Calculated properties

r2SCAN meta-GGA predicts that LiCu2Se2 [P-4m2] has a phonon-limited resistivity at 300 K along the best direction in r2SCAN of 27.49 μΩ cm, a ratio of the highest to the lowest resistivity by direction in r2SCAN of 11.71, a phonon-limited resistivity at 77 K by Ziman's formula of 6.96 μΩ cm, a rise of the phonon-limited resistivity with temperature at 300 K in r2SCAN of 0.357 % per K, a Drude lifetime of the electrons at 300 K in r2SCAN of 17.1 fs and a plasma energy in r2SCAN of 2.69 eV.
r2SCAN meta-GGA predicts that monoclinic Zr8O3N2 [C2/m, no. 12] has a phonon-limited resistivity at 300 K along the best direction in r2SCAN of 83.70 μΩ cm.